Formula & Space group & Functional & evGW0 direct band gap [eV] \\
\hline
AlKGe & P-6m2, #187 & evGW0 from r2SCAN & 1.22 \\
ZnMg$_{2}$BN$_{3}$ & P6$_{3}$/mmc, #194 & evGW0 from r2SCAN & 2.81 \\
AgBa$_{2}$F$_{7}$ & P-1, #2 & evGW0 from r2SCAN & 4.45 \\
CaBaPCl & R3m, #160 & evGW0 from r2SCAN & 2.92 \\